Crystal, Case, Method, Remark, "EB(Co 2p3/2) (EF = 0, calibrated to one experimental line) [eV]"
bare (0001)-oriented cobalt surface, "surface Co atom (bonded to 9 Co, and to 2 C and Ru of the adsorbate; 0.3 Å above the adsorbate-free surface's top heavy atom) beside intact adsorbed RuCp2, surface concentration Γ = 1.19 nm⁻²", r²SCAN ΔSCF on r²SCAN+rVV10 geometries, "its lab check passed, but had no case like this; partly dissociated, with a bond stretched by over 18%; its calibration, in a metal, may not carry over; at best metastable, as a reacted form is lower; about the mean of a spin-split line", 778.39